DFT results

HSE06 gives Si(111) functionalized with 1/3 ML each of CH₃, H and SH under +2% strain an electron affinity of 3.88 eV.
HSE06 gives ⅓ CCH + ⅓ CN + ⅓ H on the C face of 3C-SiC(111) at +2.6% strain an electron affinity of 5.49 eV.